1. Ruddlesden-Popper Sr4Ti3O10 with 2 Hf for Ti in 2 formula units, lowest arrangement found, stress-free, space group P21/c, the ideal Ruddlesden-Popper cell's axes a ≤ b: DFT (PBEsol) (remark: the same calculation in r2SCAN+rVV10 missed its lab check; the Ruddlesden-Popper cell can't hold tilts that may lower it) soft-mode frequency ω_s in the a direction 113 1/cm, frequency of the soft mode polarized along b 113 1/cm, polar soft-mode frequency ω_SM along c 212 1/cm, proportion of the ionic dielectric response along a arising from the soft phonon 0.15, proportion of the ionic dielectric response along b arising from the soft phonon 0.15, fractional soft-mode contribution to ε_ion along c 0.28
2. RP Sr4Zr3O10, (001) film at -2% biaxial strain, space group P21/c, the ideal Ruddlesden-Popper cell's axes a ≤ b: DFT (LDA) (remark: the same calculation in r2SCAN+rVV10 missed its lab check; the Ruddlesden-Popper cell can't hold tilts that may lower it; r2SCAN+rVV10 missed a lab check of how strain shifts anatase's soft mode) soft-mode frequency ω_s in the a direction 80 1/cm, frequency of the soft mode polarized along b 80 1/cm, polar soft-mode frequency ω_SM along c 113 1/cm, proportion of the ionic dielectric response along a arising from the soft phonon 0.10, proportion of the ionic dielectric response along b arising from the soft phonon 0.10, fractional soft-mode contribution to ε_ion along c 0.11
3. rutile-type TiO2 with 1 Lu on the Ti sublattice and 1 F on the O sublattice per 16-formula-unit cell, lowest arrangement found, stress-free, space group Cm, the ideal rutile cell's axes a ≤ b: DFT (LDA) (remark: the same calculation in r2SCAN+rVV10 missed its lab check; the rutile cell can't hold a distortion that may lower it; the cell is polar, so this may be a frozen ferroelectric's response; undoped rutile TiO2 comes out much too soft) soft-mode frequency ω_s in the a direction 37 1/cm, frequency of the soft mode polarized along b 37 1/cm, polar soft-mode frequency ω_SM along c 54 1/cm, proportion of the ionic dielectric response along a arising from the soft phonon 0.21, proportion of the ionic dielectric response along b arising from the soft phonon 0.21, fractional soft-mode contribution to ε_ion along c 0.62
4. coherent periodic TiO2/SnO2 multilayer in the anatase structure with (001)-oriented layers, 2 and 1 cation planes in turn, stress-free, space group I41/amd, the ideal anatase cell's axes a ≤ b: r2SCAN+rVV10 (remark: this method missed its lab check) soft-mode frequency ω_s in the a direction 121 1/cm, frequency of the soft mode polarized along b 121 1/cm, polar soft-mode frequency ω_SM along c 399 1/cm, proportion of the ionic dielectric response along a arising from the soft phonon 0.49, proportion of the ionic dielectric response along b arising from the soft phonon 0.49, fractional soft-mode contribution to ε_ion along c 0.88
5. perovskite BaTiO3:Si (1 Si_Ti per 8 f.u.), stress-free, space group Cm, pseudocubic axes a ≤ b ≤ c: r2SCAN+rVV10 (remark: this method missed its lab check; functionals give different forms of the perovskite cell; functionals disagree on how polar it is; the cell is polar, so this may be a frozen ferroelectric's response) soft-mode frequency ω_s in the a direction 171 1/cm, frequency of the soft mode polarized along b 170 1/cm, proportion of the ionic dielectric response along a arising from the soft phonon 0.52, proportion of the ionic dielectric response along b arising from the soft phonon 0.15, fractional soft-mode contribution to ε_ion along c 0.15